When a freestanding nanowire (growth direction [110], diameter 1.26 nm) of MoSi2 [I4/mmm, No. 139] (42 atoms per unit cell, composition Mo14Si28) is calculated with DFT-r2SCAN, the N_broken/N_bulk for bonds no longer than 3.13 Å in the ideal cut is 20 % and the fraction of undercoordinated atoms in the ideal bulk-cut structure is 64 %.
When a freestanding nanowire (growth direction [100], diameter 1.68 nm) of Ir [Fm-3m, No. 225] (60 atoms in one repeat length) is calculated with DFT-r2SCAN, the N_broken/N_bulk for bonds no longer than 3.27 Å in the ideal cut is 16 % and the fraction of undercoordinated atoms in the ideal bulk-cut structure is 47 %.
When a freestanding nanowire (growth direction [110], diameter 1.16 nm) of RhSi [P2_13, No. 198] (54 atoms per unit cell, composition Rh27Si27) is calculated with DFT-r2SCAN, the N_broken/N_bulk for bonds no longer than 2.98 Å in the ideal cut is 22 % and the fraction of undercoordinated atoms in the ideal bulk-cut structure is 67 %.
We ran DFT-r2SCAN on a freestanding nanowire (growth direction [100], diameter 0.46 nm) of Ag [Fm-3m, No. 225] (4 atoms in one repeat length) and found that its N_broken/N_bulk for bonds no longer than 3.48 Å in the ideal cut is 58 % and its fraction of undercoordinated atoms in the ideal bulk-cut structure is 100 %.
When a free-standing 1.06 nm diameter [111] nanowire of Rh [Fm-3m] (42 atoms per repeat) is calculated with DFT-r2SCAN, the N_broken/N_bulk for bonds no longer than 3.23 Å in the ideal cut is 25 % and the fraction of undercoordinated atoms in the ideal bulk-cut structure is 71 %.
When a freestanding nanowire (growth direction [10-10], diameter 0.43 nm) of Co [P6_3/mmc, No. 194] (6 atoms in one repeat length) is calculated with DFT-PBEsol, the N_broken/N_bulk for bonds no longer than 2.92 Å in the ideal cut is 53 % and the fraction of undercoordinated atoms in the ideal bulk-cut structure is 100 %.
When a freestanding nanowire (growth direction [111], diameter 0.47 nm) of Au [Fm-3m, No. 225] (7 atoms in one repeat length) is calculated with DFT-r2SCAN, the N_broken/N_bulk for bonds no longer than 3.5 Å in the ideal cut is 57 % and the fraction of undercoordinated atoms in the ideal bulk-cut structure is 100 %.
When a free-standing 0.42 nm diameter [111] nanowire of Mo3Al [Pm-3n] (8 atoms per repeat, as Al2Mo6) is calculated with DFT-r2SCAN, the N_broken/N_bulk for bonds no longer than 3.32 Å in the ideal cut is 63 % and the fraction of undercoordinated atoms in the ideal bulk-cut structure is 100 %.
When a freestanding nanowire (growth direction [001], diameter 1.28 nm) of WSi2 [I4/mmm, No. 139] (75 atoms per unit cell, composition W25Si50) is calculated with DFT-r2SCAN, the N_broken/N_bulk for bonds no longer than 3.13 Å in the ideal cut is 16 % and the fraction of undercoordinated atoms in the ideal bulk-cut structure is 64 %.
When a freestanding nanowire (growth direction [110], diameter 0.6 nm) of TaAs [I4_1md, No. 109] (8 atoms per unit cell, composition Ta4As4) is calculated with DFT-r2SCAN, the N_broken/N_bulk for bonds no longer than 3.13 Å in the ideal cut is 38 % and the fraction of undercoordinated atoms in the ideal bulk-cut structure is 100 %.
When a freestanding nanowire (growth direction [010], diameter 1.32 nm) of TiSi2 [Fddd, No. 70] (bulk lattice parameters ordered a < b < c, periodic unit Ti27Si54 with 81 atoms) is calculated with DFT-r2SCAN, the N_broken/N_bulk for bonds no longer than 3.06 Å in the ideal cut is 18 % and the fraction of undercoordinated atoms in the ideal bulk-cut structure is 56 %.
We ran DFT-PBEsol on a freestanding nanowire (growth direction [110], diameter 0.64 nm) of Pt [Fm-3m, No. 225] (6 atoms in one repeat length) and found that its N_broken/N_bulk for bonds no longer than 3.32 Å in the ideal cut is 39 % and its fraction of undercoordinated atoms in the ideal bulk-cut structure is 100 %.
When a freestanding nanowire (growth direction [111], diameter 0.42 nm) of AlPt [P2_13, No. 198] (8 atoms per unit cell, composition Al4Pt4) is calculated with DFT-r2SCAN, the N_broken/N_bulk for bonds no longer than 3.12 Å in the ideal cut is 63 % and the fraction of undercoordinated atoms in the ideal bulk-cut structure is 100 %.